Within GGA-PBEsol, orthorhombic ZrPtAu7 (space group Imm2, no. 44) (remark: without LO-TO splitting) is found to have a highest-frequency Γ mode without LO–TO splitting of 182 cm-1.